First-principles data

clean Cu(111), reaction CoCp(CO)2 → C7H4CoO2* + H* (by C-H scission; CoCp(CO)2 = dicarbonyl(cyclopentadienyl)cobalt), 0.88 nm² cell by RPBE//r2SCAN+rVV10 (remark: not checked against measurements) => ΔE, separated reactants → adsorbed products 1.25 eV